Compound & Space group & System & Theory & Result \\
\hline
CsZn4Fe5S12 & P1 & - & DFT (r2SCAN) & shear modulus 21 GPa; Young's modulus 54 GPa \\
monoclinic scandium vanadium telluride Sc$_{2}$VTe$_{5}$ & C2/m & - & HSE06+D3 & density 6.14 g/cm³ \\
Mn3N4 & P-3m1 & - & r2SCAN+rVV10, by a search for non-collinear orders & net moment with spins free to turn 3.26 μB per formula unit \\
cubic Zn$_{4}$SnGe$_{4}$As$_{6}$Te & F$\bar{4}$3m & (100) slab & DFT (r2SCAN) & surface energy 0.74 J/m2 \\
Cu7MgRh6O14 & R-3 & double counting: following, bands: pbesol, kelvin: 600 & PBEsol+DMFT at 600 K with no U on the anions & magnetic ions' share of the states at the poorer edge of the gap by DMFT, taken as 0 if there is no gap or a wide band sets it 0.00 % \\
YMgTiN3 & Pnma & - & DFT (r2SCAN) & formation energy -1.45 eV/atom \\
hexagonal MgScNb$_{3}$VN$_{6}$ & P6$_{3}$22 & - & DFT-PBEsol & shear modulus 191 GPa; Young's modulus 466 GPa \\
triclinic Ge$_{5}$SiO$_{12}$ & P$\bar{1}$ & - & DFT (r2SCAN) & volume 8.9 Å³/atom \\
Hf2Zr2Mn6InGa & P2 & - & DFT (r2SCAN) & formation energy -0.26 eV/atom \\
cubic intermetallic TiPt$_{6}$In & Fm$\bar{3}$m & - & the RPA on formation and cohesion (on r2SCAN's orbitals) & cohesive energy by the RPA 5.73 eV per atom \\
trigonal Ca$_{9}$C$_{2}$Sb$_{2}$Te & P$\bar{3}$m1 & - & DFT (r2SCAN) & density 3.33 g/cm³; energy above competing phases 74 meV/atom; cohesive energy 3.68 eV/atom \\
WO3(N2O4) & P-4 & - & r2SCAN+rVV10 & formation energy -1.04 eV/atom \\
tetragonal yttrium iron ruthenium carbide Y$_{2}$FeRuC$_{2}$ & P4$_{2}$/mcm & - & DFT-PBEsol & density 6.44 g/cm³; energy above competing phases 119 meV/atom; states at Fermi level 0.61 per eV per atom \\
trigonal magnesium vanadium sulfide Mg$_{2}$V$_{3}$S$_{5}$ & P$\bar{3}$m1 & - & hybrid DFT (HSE06) & calculated band gap 2.93 eV \\
trigonal lithium copper manganese selenide LiCuMnSe$_{2}$ & P3m1 & - & DFT (r2SCAN) & calculated band gap 1.50 eV \\
monoclinic intermetallic Cr$_{6}$Ru & P2$_{1}$/m & - & DFT (r2SCAN) & density 7.41 g/cm³; energy above competing phases 25 meV/atom; cohesive energy 3.86 eV/atom; states at Fermi level 0.21 per eV per atom \\